Computed values

- hexagonal GeO2, O monovacancy, total spin moment of 1 μB in the +1 charge state and 0 μB in the 0 charge state, with a metastable structure in the 0 charge state: DD-r²SCAN (remark: one charge is never the lowest (negative U); such barriers missed their lab check, and real ones can be far lower) classical electron trapping barrier from configuration-coordinate potential energy curves, defect charge +1 before capture 0.35 eV, Eb (Marcus), electron capture, q = +1 0.30 eV, nonradiative hole capture barrier in the Marcus approximation, charge state 0 before capture 2.23 eV
- ZrN [Fm-3m], vacancy-mediated Ge diffusion, substitutional on the N site, paired with V_N: PBEsol on r²SCAN geometries (remark: not checked against measurements; activation energies built on it missed their lab check) activation energy for migration in three dimensions 3.46 eV, highest saddle-point energy for solute jumps, relative to the most stable solute–vacancy pair 3.40 eV